First-principles data

HfFe5 [Cmmm] by GGA-PBEsol (remark: without LO-TO splitting) => highest-frequency Γ mode without LO–TO splitting 281 cm-1
RhInSn [Ima2] by optB88-vdW (remark: doubtful: it includes the strain energy of another functional's geometry) => enthalpy of formation -0.32 eV atom⁻¹
Mo4Nb3 [R-3m, No. 166] by LDA => density of electronic states g(E) within roughly 0.2 eV on either side of the Fermi level 0.529 states/eV per atom
NScZr [P-6m2, No. 187] by MS-PBEl => enthalpy of formation -1.20 eV atom⁻¹